First-principles data

Q: What does r2SCAN+rVV10 give for Cmcm YGe(001) deposited on Fm-3m KCl(100) (remark: this method failed a lab check: work of separation)?
A: The interfacial work of separation is 0.43 J m⁻².

Task: estimate the r2SCAN+rVV10 result for C2/m TaSb2(10-1) on F-43m BeS(110) (remark: this method failed a lab check: work of separation).
Answer: interfacial work of separation 0.22 J m⁻²

Q: What does r2SCAN+rVV10 give for Pm-3m NiAl(110) deposited on P21/c HfO2(10-1) (remark: this method failed a lab check: work of separation)?
A: The interfacial work of separation is 1.50 J m⁻².

Q: What does r2SCAN+rVV10 give for Fd-3m MgCu2(110) on C2/c Cu6Sn5(100)?
A: The interfacial work of separation is 2.66 J m⁻², the minimum distance across the interface d_min is 2.46 angstrom and the interfacial contact potential is -0.52 eV.

Task: estimate the r2SCAN+rVV10 result for P42/mnm TiO2(110) on F-43m TiCoSb(110).
Answer: interfacial work of separation 1.24 J m⁻², minimum distance across the interface d_min 1.96 angstrom and interfacial dipole shift 0.72 eV

Task: estimate the r2SCAN+rVV10 result for Fm-3m RbBr(110) deposited on Cc Cu2SiSe3(010).
Answer: interfacial work of separation 0.27 J m⁻², minimum distance across the interface d_min 2.31 angstrom and interfacial dipole shift -1.01 eV

Q: What does r2SCAN+rVV10 give for R-3m KHoS2(10-14) on Pm-3m SrTiO3(110)?
A: The interfacial work of separation is 0.78 J m⁻², the minimum distance across the interface d_min is 2.22 angstrom and the interfacial dipole shift is 0.01 eV.

Q: What does r2SCAN+rVV10 give for Sb(0001) on a TiSi(001) (FeB structure) substrate?
A: The interfacial work of separation is 0.94 J m⁻², the work of adhesion (capped at twice the metal surface energy) is 0.60 J m⁻², the contact angle θ is 0 degrees and the interlayer distance at the interface is 2.28 angstrom.

Task: estimate the r2SCAN+rVV10 result for Ag(111) on a SrVO3(110) (cubic perovskite structure) substrate.
Answer: interfacial work of separation 0.75 J m⁻², work of adhesion (capped at twice the metal surface energy) 0.75 J m⁻², contact angle θ 113 degrees and interlayer distance at the interface 2.11 angstrom

Q: What does r2SCAN+rVV10 give for Pb(001) on a Ti-terminated TiB2(0001) (aluminium diboride structure) substrate?
A: The interfacial work of separation is 2.75 J m⁻², the work of adhesion (capped at twice the metal surface energy) is 0.93 J m⁻², the contact angle θ is 0 degrees and the interlayer distance at the interface is 2.40 angstrom.

Q: What does r2SCAN+rVV10 give for R-3c InF3(0001) deposited on Pnma SrCaSn(001)?
A: The interfacial work of separation is 2.21 J m⁻², the minimum distance across the interface d_min is 2.21 angstrom and the interfacial dipole shift is 2.32 eV.

Task: estimate the r2SCAN+rVV10 result for Pm-3n V3Ge(110) deposited on Pnma CaH2(100) (remark: this method failed a lab check: work of separation).
Answer: interfacial work of separation 2.04 J m⁻²